Simulation summary

the reaction Cu(hfac)(vtms)* → Cu(hfac)* + vtms* on Al-terminated θ-CuAl2(001) precovered with 1.6 hfac per nm² (1.83 nm² cell, hfac: hexafluoroacetylacetonate, vtms: vinyltrimethylsilane, SiC5H12) was studied in r²SCAN+rVV10//rev-vdW-DF2 (remark: the same calculation in rev-vdW-DF2 missed its lab check on clean surfaces' barriers; the surface itself rearranges; the layer rearranges into a higher form than its reference, and a lower one may exist; further bonds break past the saddle), where its activation barrier from the adsorbed reactant equals 1.18 eV and its energy of the transition state relative to the gas-phase reactant equals -1.72 eV. Ca-doped wurtzite ZnO with Ca on 25% of cation sites ((0001)-oriented film at +2% biaxial strain, single Zn36Ca12O48 special quasirandom structure, monodomain) was studied in GGA-PBEsol (remark: the same calculation in r2SCAN+rVV10 missed its lab check), where its piezoelectric constant d33,f of a clamped film (along its normal) equals 16.09 pm/V. the (10-10) surface of GaN, capped with one OH per top-layer Ga and one H per top-layer N, in which 4.1 OH per nm² have been replaced by Cl (0.99 nm² surface cell) was studied in RPBE//r²SCAN+rVV10, where its shift of the vacuum level from the unmodified surface (against the potential deep in the slab) equals 0.92 eV. Within HSE06-D3//r²SCAN+rVV10, CoCp2 adsorbed on bare AlN(10-10) (coverage 1.08 per nm², intact) (remark: not checked against measurements; partly dissociated, with a bond stretched by over 18%; at best metastable, as a reacted form is lower in r2SCAN+rVV10) is found to have an adsorption energy (negative if bound) of -2.40 eV.